First-principles data

crystal & case & functional & remark & change in work function on coating [eV] \\
\hline
adsorbate-free Al(111) surface & ordered monolayer of the phosphonic acid C18H39O3P (R-PO(OH)2 → RPO3* + H2, R = octadecyl), coverage 4.15 molecules nm⁻², 2 per surface cell & r²SCAN+rVV10 on rev-vdW-DF2 geometries & this kind of calculation missed its lab check; such changes were mostly too negative; a thicker slab binds a little more weakly & -1.21 \\
adsorbate-free Ir(111) surface & ordered monolayer of the alcohol C8H18O (R-OH → RO* + ½ H2, R = octyl), coverage 3.93 molecules nm⁻², 1 per surface cell & rev-vdW-DF2 & this kind of calculation missed its lab check; such changes were mostly too negative & -1.24 \\